Rh [No. 225], boron atoms inserted at random interstitial positions, c = 2.9/100 per lattice site by PBEsol -> mass per unit volume 12.5 g/cc, volume change relative to the perfect crystal with the same number of lattice sites (uncertainty at least 0.5 percentage points) 1.9 %
bond-breaking step that turns adsorbed CH<sub>3</sub>CHCHC(CH<sub>3</sub>)O into adsorbed CH<sub>3</sub>CCHC(CH<sub>3</sub>)O plus hydrogen adatom on Al/Ni-terminated NiAl(110) by rev-vdW-DF2 (remark: not checked against measurements) -> energy change of the surface reaction, each species adsorbed on its own 0.31 eV
Si<sub>3</sub>N<sub>4</sub>/Si(001) stack, Si atom (bonded to 1 H at 1.70 Å and 4 Si at 2.34 to 2.51 Å; bonded to the added H; 9.1 Å into the Si from the interface) at interstitial H (charge -1; 8.1 Å into the Si from the interface) in a stack by HSE06 ΔSCF (remark: atoms' shifts narrowly missed their lab check; one small model of the interface; the frozen core made Si's shifts 12% too large in test molecules) -> ΔBE(Si 2p) vs. the interior mean of defect-free Si -0.46 eV
amorphous SiO2 with 4.1 OH per nm², band of the Si-O stretch of O bonded to Hf and Si (mixed with the symmetric Hf-O stretch of O bonded to Hf and Si; motion of the slab's own bonds; the higher in wavenumber of 2 such; one mode per cell) at the reacting site before the step O-H* + (O)2HfCl2* → (O)3HfCl* + HCl (earlier: HfCl4 binds at O-H and loses Cl as HCl, then the grafted group loses Cl as HCl to another O-H), 1.5 nm² cell by r2SCAN+rVV10 (remark: such values missed their lab check in r2SCAN+rVV10; one small patch, and a learned potential made the glass) -> harmonic vibrational frequency 1122 cm-1, harmonic freq. (deuterated, H → D) 1121 cm-1
diamond cubic Si [Fd-3m], B on Si's site next to Sb on Si's site, charge 0, atom: Si with 3 Si at 2.34 to 2.35 Å and 1 Sb at 2.58 Å, 2.6 Å from the defect by HSE06 ΔSCF on r2SCAN geometries (remark: such values missed their lab check; one k-point can split like atoms by about 0.3 eV; the frozen core may make Si's shifts 10 to 20% too large) -> E<sub>B</sub>(Si 2p) − E<sub>B</sub>(Si 2p, perfect crystal) 0.26 eV
non-crystalline HfO<sub>2</sub> with 6.7 surface OH groups per square nanometer, reaction C4H12NSi* + H2O → C4H13NOSi + H* at a full inhibitor layer of bis(dimethylamino)dimethylsilane (bound by SiMe2(NMe2)2 + H* → SiC4H12N* + C2H7N; 1.7 per nm²), 1.19 nm² periodic slab, gas held at 10 Pa by transition-state theory on optB88-vdW//r2SCAN+rVV10 (remark: r2SCAN+rVV10 missed its lab check on layers' densities and losses; one patch of a glass that a learned potential made; the saddle covers only part of the step; with estimated vibrations) -> log₁₀ of the net reaction rate per surface site (s⁻¹) at 150 °C, side reactions ignored -10.1, log₁₀ of the net reaction rate per surface site (s⁻¹) at 250 °C, side reactions ignored -8.1, log₁₀ of the net reaction rate per surface site (s⁻¹) at 350 °C, side reactions ignored -6.7, log₁₀ of the net reaction rate per surface site (s⁻¹) at 450 °C, side reactions ignored -5.6
an O vacancy holding one H in amorphous In-Zn oxide (In:Zn = 5:1), 12 sampled sites that can trap electrons, Fermi level at the conduction band minimum by r2SCAN (remark: a learned potential made the glass; not checked against measurements) -> share of sites most stable in charge state +1 100 %
InGaZnO<sub>4</sub> [No. 10], W<sub>In</sub>–Mg<sub>Zn</sub>, Ga and Zn ordered in rows, charge +3, on the In site with 6 O at 2.15 to 2.21 Å, atom: Mg with 5 O at 1.95 to 2.12 Å, part of the defect by PBEsol ΔSCF on r2SCAN geometries (remark: such values missed their lab check, which had only other elements; the frozen core may make Mg's shifts 10 to 20% too large) -> Mg 2p core-level binding energy shift relative to substitutional Mg on the Zn site in charge state 0 0.89 eV